Computed values

DFT-r2SCAN run on (11-20) Ga16As15I surface [P3m1, #156] finished: ionization energy = 4.49 eV
DFT-r2SCAN run on Sc2Ga4O9 [P-3c1, #165] finished: shear modulus = 89 GPa, Young's modulus = 234 GPa
DFT-r2SCAN run on Zr2Sb [I4/mmm, #139] finished: mean energy of a set of vacancies = 1.64 eV
DFT-r2SCAN run on CsSc3Hf2N6 [P-3m1, #164] finished: formation energy = -1.82 eV/atom
DFT-HSE06 run on Dy6H8O3Cl4 [P3m1, #156] (remark: 4f levels left out) finished: calculated band gap = 1.98 eV
r²SCAN+rVV10 run on Mg10(CN2)9Cl2 [P-3m1, #164] finished: net magnetic moment = 0.00 μB/atom
DFT-r2SCAN run on Ca5Pb2O8 [Immm], (101) surface finished: surface energy = 0.91 J/m2
r²SCAN+rVV10 run on Ba2SnTe4 [Ama2, #40] finished: formation energy = -1.30 eV/atom